Simulation summary

When a Zr atom (bonded to O and 11 C) of gaseous methoxo(methyl)bis(methylcyclopentadienyl)zirconium (Zr(MeCp)2Me(OMe)) (isolated molecule) is calculated with PBEsol ΔSCF on r2SCAN+rVV10 geometries (remark: its lab check passed, but lacked some of these elements; its calibration, in a metal, may not carry over; less sure for a transition metal in a compound), the Zr 3d5/2 BE (vs. E_vac, one-point calibration to experiment) is 185.59 eV.
We ran DFT (r2SCAN) on an O atom (bonded to 4 In; 3.24 Å from the defect) at an O vacancy holding one H (charge +1; as H on metal; the missing O was bonded to 2 In and 1 Zn; nearest metals In at 1.9 Å, In at 2.0 Å, In at 3.2 Å, Zn at 3.4 Å and In at 3.4 Å) in low-density amorphous structure of InGaZnO₄ at 5.53 grams per cubic centimetre (remark: not checked against measurements; a learned potential made the glass; includes a lasting rearrangement of the glass; without the cell's charged background, about 0.2 eV higher per unit of positive charge; with the core hole its sign may differ) and found that its O 1s binding energy shift without final-state effects, relative to the O average in the defect-free film is -0.62 eV and its ΔEB(O 1s, initial state) with respect to the same site in the defect-free cell is -0.27 eV.
When the reaction O-H* + WF6 → O-WF5* + HF at a full inhibitor layer of (dimethylamino)trimethylsilane (bound by SiMe3(NMe2) + H* → SiC3H9* + C2H7N; 2.8 per nm²), less one molecule per cell, on a-SiO₂ slab with 4.1 surface OH per nm² (1.45 nm² periodic slab model) is calculated with optB88-vdW//r2SCAN+rVV10 (remark: not checked against measurements; one patch of a glass that a learned potential made; the slab has a lower form), the ΔE‡ relative to the separated reactants is 0.64 eV, the activation energy from the adsorbed state is 1.14 eV, the change in transition-state energy due to the inhibitor (inhibited − uninhibited, most favorable site on each) is 0.53 eV, the energy change of reaction from isolated reactants to adsorbed products is 0.12 eV and the energy of the separated products relative to the separated reactants is 0.09 eV.
We ran r2SCAN+rVV10 on the tetragonal (P42/nmc) phase of ZrO₂ doped with Ni on 9.38% of cation sites, with 4.69% of the O sites vacant for charge compensation (zero pressure, one Zr₂₉Ni₃O₆₁ SQS) and found that its volume per cation is 33.05 Å^3 and its N↑ − N↓ spin moment per cell, starting from parallel spins is 6 Bohr magnetons.